## Cu [Fm-3m], Ni on Cu's site at the 1/2⟨110⟩ 60° dislocation, Burgers vector 1/2⟨110⟩, line along ⟨110⟩, glide plane (111), one defect per 7.6 Å of line
PBEsol results
distance from Ni to its nearest atom (at the core): 2.43 Å
Löwdin charge of Ni (at the core): 0.00 e
distance of its best site from the core's centre: 4.0 Å
excess Voronoi volume of its best site in the clean core: -2.7 %

## extra Ni atom in organosilicate glass (SiCOH), CH2 bridge fraction 25%, charge state -1, averaged over the lowest-energy site in each cell
r²SCAN results
remark: this method missed its lab check; the glass is a bond-switching model
distance from Ni to its nearest atom: 1.54 Å